Simulation summary

Within PBEsol+D3, a Cu atom occupying a Zn lattice site (Cu_Zn) in paraelectric alpha-potassium tetrabromozincate (25% Cu substitution) is found to have a net μ_spin per cell of 1 Bohr magnetons and a largest on-site spin moment of 0.425 Bohr magnetons.
Within r²SCAN, a neutral Ni-site vacancy (V_Ni) in Ti3Ni2Si3 [Cmcm] (48-atom supercell, referenced to the pure elements) is found to have a formation enthalpy of 1.9 eV.
Pt4Cu3Al3(11-20) [P3m1] (thickness t = 6.2 Å) was studied in GGA-PBEsol (remark: doubtful), where its density of states N(E) averaged over approximately EF ± 0.2 eV equals 0.424 states/eV per atom.
The (001) surface of Rh5In6 [Immm] (6.8 Å film) was studied in HSE06, where its WF equals 4.5 eV.
PtPdZn4(100) [C2/m] (thickness t = 8.1 Å) was studied in GGA-PBEsol, where its WF equals 3.9 eV.
Ca3VN3(001) [Cmcm] (thickness t = 12.5 Å) was studied in HISS (remark: doubtful: it includes the strain energy of another functional's geometry), where its surface energy σ equals 1.0 J m-2.
A Fe atom occupying a Cu lattice site (Fe_Cu) in Ru2NiCu [P4/mmm] (site fraction 1/9) was studied in GGA-PBEsol, where its density of states N(E) averaged over approximately EF ± 0.4 eV equals 1.252 states/eV per atom, its spin polarization near the Fermi level equals -0.39 % and its largest on-site spin moment equals 2.192 Bohr magnetons.
Within LAK, corundum-type indium oxide(0001) (thickness t = 9.7 Å) (remark: doubtful: it includes the strain energy of another functional's geometry) is found to have a surface energy σ of 1.5 J m-2.
Within r2SCAN+D3(BJ)-ATM, a neutral Au-site vacancy (v_Au) (next to 12 Au) in VAu4 [Fmmm] (V-rich case, periodic cell with 30 atoms) (remark: doubtful: it includes the strain energy of another functional's geometry) is found to have a formation enthalpy of 0.6 eV.
Within HSE12s, Ag2GeSTe2(010) [Cmc21] (thickness t = 10.9 Å) is found to have a CBM depth below vacuum of 4.4 eV.
TaNb4Ga3(101) [I4/mcm] (thickness t = 4.5 Å) was studied in HSE06 (remark: doubtful: it includes the strain energy of another functional's geometry), where its surface energy σ equals 2.2 J m-2.
Within r²SCAN, neutral antisite Ba on the Ca sublattice (Ba_Ca) in Ba5Ca [Amm2] (Ca-rich case, periodic cell with 36 atoms) is found to have a formation enthalpy of -0.1 eV.
A Pt atom occupying a Ni lattice site (Pt_Ni) (site 1 of 3) in MnFe3Ni3 [R3m] (16.7% Pt substitution) was studied in r²SCAN, where its lattice constant a equals 2.598 Å, its cell length c equals 43.80 Å, its average nearest-neighbor distance at the 12-coordinate dopant site equals 2.635 Å and its volumetric strain based on volume per atom equals 4.408 %.
Hf2Zr2CN(100) [Cmmm] (thickness t = 3.8 Å) was studied in r2SCAN+SOC (remark: doubtful: it includes the strain energy of another functional's geometry), where its surface energy σ equals 2.2 J m-2.
Within LDA, a neutral Zn-site vacancy (V_Zn) in Ca3Ag2Zn2P4 [P-3m1] (33-atom supercell) is found to have a density of states N(E) averaged over approximately EF ± 0.4 eV of 0.262 states/eV per atom.
HfNb2N(100) [P4/nmm] (thickness t = 8.1 Å) was studied in r²SCAN, where its WF equals 3.5 eV.